Computed values

Formula & Symmetry & Case & Method & Remark & Result \\
\hline
Ag$_6$O$_8$SSi & I4$_1$/amd, #141 & Nb at the Ag position (Nb$_{Ag}$) (5-fold site), 1 in 12 & DFT (PBEsol) & doubtful & net spin moment of the cell 0.327 μB; largest spin moment on one atom 0.177 μB \\
BeO$_6$V$_2$ & C2, #5 & N at the O position (N$_{O}$) (site 3 of 3), 8.33% N & DFT (PBEsol) & - & net spin moment of the cell 1 μB; largest spin moment on one atom 0.559 μB \\
CoAl11 & P-3m1 & neutral Al-on-Co antisite, 48-atom cell & HSE06 hybrid DFT & doubtful & net spin moment of the cell 3.284 μB \\
AgBaS$_2$SeY & Cmcm, #63 & As at the Se position (As$_{Se}$), 1 in 6 & HSE06 hybrid DFT & doubtful & net spin moment of the cell 1 μB; largest spin moment on one atom 0.285 μB \\
double perovskite AlNbO$_6$Sr$_2$ & - & Pb at the Al position (Pb$_{Al}$), 1 in 4 & AM05 & doubtful & net spin moment of the cell 0.327 μB; largest spin moment on one atom 0.093 μB \\
BiInO$_4$ & P2/c, #13 & Zn at the In position (Zn$_{In}$), 1 in 4 & MS2 & doubtful: the run may have ended in a false, metastable or unconverged electronic or spin state & net spin moment of the cell 0.181 μB; largest spin moment on one atom 0.039 μB \\
BaNb$_2$O$_6$ & Pbam, #55 & Ge at the O position (Ge$_{O}$) (site 3 of 3), 8.33% Ge & DFT (PBEsol) & doubtful & net spin moment of the cell 0.133 μB; largest spin moment on one atom 0.026 μB \\
BaCo2S3 & Cmcm & Se substituting for S (4-fold site), 1 in 12 & HSE03 & - & net spin moment of the cell 23.95 μB; largest spin moment on one atom 2.459 μB \\
Cl$_6$Cs$_2$TiTl & R$\bar{3}$, #148 & neutral interstitial Tl (Tl$_{i}$), 30-atom cell & DFT (PBEsol) & - & net spin moment of the cell 4 μB; largest spin moment on one atom 1.130 μB \\
alpha-Cu$_3$O$_8$V$_2$ & P$\bar{1}$, #2 & Au at the Cu position (Au$_{Cu}$) (4-fold site), 1 in 6 & r2SCAN+rVV10 & - & net spin moment of the cell 4 μB; largest spin moment on one atom 0.600 μB \\
CoCsK$_2$O$_2$ & I4/mmm, #139 & neutral O monovacancy (V$_{O}$), 30-atom cell & r2SCAN meta-GGA & - & net spin moment of the cell 10 μB; largest spin moment on one atom 1.859 μB \\
AlB2-type B$_2$Sc & - & Mn at the Sc position (Mn$_{Sc}$), 1 in 8 & r2SCAN meta-GGA & doubtful & net spin moment of the cell 2.7 μB; largest spin moment on one atom 3.297 μB \\
BaBiO$_3$ & R3, #146 & Ge at the Bi position (Ge$_{Bi}$) (site 2 of 2), 1 in 8 & r2SCAN+rVV10 & - & net spin moment of the cell 1 μB; largest spin moment on one atom 0.135 μB \\
F$_5$MnSr & C2/c, #15 & Br at the F position (Br$_{F}$) (site 1 of 3), 1 in 20 & DFT (PBEsol) & not the ground state & net spin moment of the cell 16 μB; largest spin moment on one atom 3.309 μB \\
LiMnNaS$_2$ & P1, #1 & neutral Li monovacancy (V$_{Li}$), 30-atom cell & PBEsol+U & doubtful & net spin moment of the cell 0.484 μB; largest spin moment on one atom 4.462 μB \\
AgInTe$_2$ & Pna2$_1$, #33 & Pb at the In position (Pb$_{In}$), 1 in 8 & r2SCAN+rVV10 & - & net spin moment of the cell 0.980 μB; largest spin moment on one atom 0.135 μB \\